Calculated properties

Crystal & Symmetry & System & Functional & Remark & Result \\
\hline
MoPd$_{8}$ & No. 139 & (001)-plane biaxial strain: +1.5% & vdW-DF-cx & doubtful: the average over energy may be far from the value at the Fermi level itself, and can even change the other way & average DOS within approximately ±0.2 eV of the Fermi level 0.900 states/eV per atom \\
BaBe$_{2}$MgB$_{2}$O$_{6}$F$_{2}$ & No. 147 & - & DD-r2SCANH & - & theoretical E$_{gap}$ 10.24 eV \\